At the rVV10 level, Sn2PtS3Se3 (Cm) (+1% biaxial strain in the (001) plane) (remark: without LO-TO splitting) shows a highest Γ-point phonon frequency of 296 cm^-1.
According to DFT-HSE06, SiGeN2O (P1) (+1.5% biaxial strain in the (001) plane, other dimensions held) (remark: without LO-TO splitting) has a highest Γ-point phonon frequency of 958 cm^-1.
According to DFT (LDA), chalcopyrite cadmium tin arsenide (remark: without LO-TO splitting) has a highest Γ-point phonon frequency of 227 cm^-1.
At the r2SCAN+D3(BJ) level, HfTi2S6 (P-31m) (on the lattice of HfNb2S6) (remark: without LO-TO splitting) shows a highest Γ-point phonon frequency of 367 cm^-1.